| formula | symmetry | functional | shortest Ti–neighbor distance in the first coordination shell [Å] | longest Ti bond length in the first coordination shell [Å] |
|---|---|---|---|---|
| monoclinic ordered Hf₀.₇₅Ti₀.₂₅Se₂ | C2/m | r2SCAN+D3(BJ) | 2.582 | 2.586 |